DFT results

NbTl2CsTe4 (I-42m) | r²SCAN | ε∞ (isotropic average) 6.957 | zero-frequency electronic refractive index (directional average) 2.638
ZnHgCd2S4 (P-4m2) | GGA-PBEsol (remark: doubtful) | ε∞ (isotropic average) 7.468 | direction-averaged lattice contribution to the thermal conductivity at 300 K 2.444 W/m-K | lattice thermal conductivity perpendicular to the c axis at 300 K 2.936 W/m-K | c-axis κ_lat at 300 K 1.460 W/m-K | isotropic average of the lattice thermal conductivity tensor at 300 K in the absence of isotopic disorder 2.503 W/m-K | zero-frequency electronic refractive index (directional average) 2.733
Zn3BeS4 (P-43m), +1.6% axial strain in the [001] direction | N12 | ε∞ (isotropic average) 5.342 | zero-frequency electronic refractive index (directional average) 2.311 | ne − no 0.017
Rh2O3(II)-type gallium oxide | r²SCAN+D3(BJ)-ATM | ε∞ (isotropic average) 4.207 | zero-frequency electronic refractive index (directional average) 2.051 [experiment: Ga2O3 (C2/m): electronic permittivity = 3.7 (square of refractive index), refractive index = 1.84 (single crystal, at 980 nm, lower of two values)]